Q: What does PBE0-D3(BJ) give for the gas-phase reaction SiH3(NMe2) + NH3 → SiH3(NH2) + HNMe2?
A: The magnitude of the transition state's imaginary frequency is 1276 cm-1, the N-H distance in the transition state (breaking bond) is 1.336 Å, the Si-N distance in the transition state (breaking bond) is 1.901 Å, the N-H distance in the transition state (forming bond) is 1.243 Å and the Si-N distance in the transition state (forming bond) is 2.030 Å.

Q: What does PBE0-D3(BJ) give for the gas-phase reaction Cd(OEt)2 → Cd(OH)(OEt) + C2H4?
A: The magnitude of the transition state's imaginary frequency is 1168 cm-1, the C-H distance in the transition state (breaking bond) is 1.636 Å, the O-C distance in the transition state (breaking bond) is 1.583 Å and the O-H distance in the transition state (forming bond) is 1.100 Å.

Task: estimate the PBE0-D3(BJ) result for the gas-phase reaction As(OiPr)3 + NH3 → As(NH2)(OiPr)2 + iPrOH.
Answer: magnitude of the transition state's imaginary frequency 600 cm-1, N-H distance in the transition state (breaking bond) 1.145 Å, As-O distance in the transition state (breaking bond) 2.200 Å, O-H distance in the transition state (forming bond) 1.368 Å and As-N distance in the transition state (forming bond) 1.964 Å

Q: What does PBE0-D3(BJ) give for the gas-phase reaction SnMe3(OEt) → SnHMe3 + MeCHO?
A: The magnitude of the transition state's imaginary frequency is 495 cm-1, the C-H distance in the transition state (breaking bond) is 1.389 Å, the Sn-O distance in the transition state (breaking bond) is 2.445 Å and the Sn-H distance in the transition state (forming bond) is 1.904 Å.

Q: What does PBE0-D3(BJ) give for the gas-phase reaction MoCl5 + H2O → MoCl4(OH) + HCl?
A: The magnitude of the transition state's imaginary frequency is 570 cm-1, the O-H distance in the transition state (breaking bond) is 1.388 Å, the Mo-Cl distance in the transition state (breaking bond) is 2.745 Å, the Cl-H distance in the transition state (forming bond) is 1.419 Å and the Mo-O distance in the transition state (forming bond) is 1.994 Å.

Task: estimate the PBE0-D3(BJ) result for the gas-phase reaction TaF4(OEt) → TaHF4 + MeCHO.
Answer: magnitude of the transition state's imaginary frequency 147 cm-1, C-H distance in the transition state (breaking bond) 2.151 Å, Ta-O distance in the transition state (breaking bond) 2.213 Å and Ta-H distance in the transition state (forming bond) 1.816 Å

Q: What does PBE0-D3(BJ) give for the gas-phase reaction SiF3(OEt) → SiHF3 + MeCHO?
A: The magnitude of the transition state's imaginary frequency is 505 cm-1, the C-H distance in the transition state (breaking bond) is 1.664 Å, the Si-O distance in the transition state (breaking bond) is 1.923 Å and the Si-H distance in the transition state (forming bond) is 1.567 Å.

Task: estimate the PBE0-D3(BJ) result for the gas-phase reaction SiMe3(NC4H8) + HF → SiMe2F(NC4H8) + CH4 (NC4H8: pyrrolidino).
Answer: magnitude of the transition state's imaginary frequency 815 cm-1, F-H distance in the transition state (breaking bond) 1.233 Å, Si-C distance in the transition state (breaking bond) 2.192 Å, C-H distance in the transition state (forming bond) 1.291 Å and Si-F distance in the transition state (forming bond) 2.102 Å

Task: estimate the PBE0-D3(BJ) result for the gas-phase reaction B(OiPr)3 + NH3 → B(NH2)(OiPr)2 + iPrOH.
Answer: magnitude of the transition state's imaginary frequency 1290 cm-1, N-H distance in the transition state (breaking bond) 1.300 Å, B-O distance in the transition state (breaking bond) 1.678 Å, O-H distance in the transition state (forming bond) 1.197 Å and B-N distance in the transition state (forming bond) 1.585 Å

Q: What does ωB97M-V give for the gas-phase reaction Ir(acac)(chd) + H2 → IrH(chd) + Hacac (acac: acetylacetonato, chd: 1,3-cyclohexadiene)?
A: The magnitude of the transition state's imaginary frequency is 1220 cm-1, the H-H distance in the transition state (breaking bond) is 1.120 Å, the Ir-O distance in the transition state (breaking bond) is 2.452 Å, the O-H distance in the transition state (forming bond) is 1.212 Å and the Ir-H distance in the transition state (forming bond) is 1.716 Å.

Q: What does PBE0-D3(BJ) give for the gas-phase reaction SiF4 + H2S → SiF3(SH) + HF?
A: The magnitude of the transition state's imaginary frequency is 848 cm-1, the S-H distance in the transition state (breaking bond) is 1.555 Å, the Si-F distance in the transition state (breaking bond) is 1.855 Å, the F-H distance in the transition state (forming bond) is 1.224 Å and the Si-S distance in the transition state (forming bond) is 2.299 Å.

Task: estimate the PBE0-D3(BJ) result for the gas-phase reaction Hf(vinyl)Cl3 → HfHCl3 + C2H2.
Answer: magnitude of the transition state's imaginary frequency 147 cm-1, C-H distance in the transition state (breaking bond) 2.017 Å, Hf-C distance in the transition state (breaking bond) 2.498 Å and Hf-H distance in the transition state (forming bond) 1.832 Å

Q: What does PBE0-D3(BJ) give for the gas-phase reaction SiH(CH3)3 → Si(CH3)2 + CH4?
A: The magnitude of the transition state's imaginary frequency is 1212 cm-1, the Si-C distance in the transition state (breaking bond) is 2.23 Å, the Si-H distance in the transition state (breaking bond) is 1.523 Å and the C-H distance in the transition state (forming bond) is 1.485 Å.

Task: estimate the PBE0-D3(BJ) result for the gas-phase reaction SiMe3Cl + HF → SiMe2FCl + CH4.
Answer: magnitude of the transition state's imaginary frequency 831 cm-1, F-H distance in the transition state (breaking bond) 1.240 Å, Si-C distance in the transition state (breaking bond) 2.129 Å, C-H distance in the transition state (forming bond) 1.287 Å and Si-F distance in the transition state (forming bond) 1.967 Å

Q: What does PBE0-D3(BJ) give for the gas-phase reaction MoOF3 + H2 → Mo(O)HF2 + HF?
A: The magnitude of the transition state's imaginary frequency is 905 cm-1, the H-H distance in the transition state (breaking bond) is 1.076 Å, the Mo-F distance in the transition state (breaking bond) is 2.103 Å, the F-H distance in the transition state (forming bond) is 1.141 Å and the Mo-H distance in the transition state (forming bond) is 1.851 Å.

Task: estimate the PBE0-D3(BJ) result for the gas-phase reaction Zr(OtBu)4 + H2O → Zr(OH)(OtBu)3 + tBuOH.
Answer: magnitude of the transition state's imaginary frequency 785 cm-1, O-H distance in the transition state (breaking bond) 1.186 Å, Zr-O distance in the transition state (breaking bond) 2.175 Å, O-H distance in the transition state (forming bond) 1.214 Å and Zr-O distance in the transition state (forming bond) 2.243 Å